Simulation summary

HISS gives N_O near the a-Al2O3/a-InGaZn4O7 interface (site with 1 Al, 1 Ga and 2 Zn neighbors in amorphous Al2O3, 0.3 Å away from interface 1) (remark: one site in one model; includes a wider rearrangement of the stack; not converged with the cell's size; the same calculation in HSE06 missed its lab check) a (+4/+2) charge transition level above the a-InGaZn4O7 VBM of 1.56 eV and a (+2/+1) charge transition level above the a-InGaZn4O7 VBM of 1.86 eV.
DFT-r2SCAN predicts that Zn on Hf's site near the interface of amorphous HfO2 on amorphous InGaZn4O7 (5.9 Å into the amorphous HfO2 from interface 1, at a site bonded to 6 O) (remark: one site in one model; a metastable level in HSE06; includes a wider rearrangement of the stack; involves a charge at which the stack's own anions bond to each other; not converged with the cell's size; the same calculation in HSE06 missed its lab check) has a (0/-1) charge transition level above the a-InGaZn4O7 VBM of 1.11 eV.